Computed values

We ran r2SCAN+rVV10 on the reaction O-H* + MoCl5 → O-MoCl4* + HCl at a full inhibitor layer of benzotriazole (bound by benzotriazole + OH* → C6H4N3* + H2O; 3.6 per nm²), less one molecule per cell, on non-crystalline Al2O3 with 7.2 surface OH groups per square nanometer (1.11 nm² periodic slab model) (remark: not checked against measurements; from a constrained structure, not a true saddle; one patch of a glass that a learned potential made; the slab has a lower form; the true top may be higher) and found that its apparent activation energy relative to the separated reactants is -0.45 eV, its activation energy from the adsorbed state is 1.11 eV and its increase in TS energy caused by the inhibitor, relative to the uninhibited surface, each at its best site is 0.87 eV.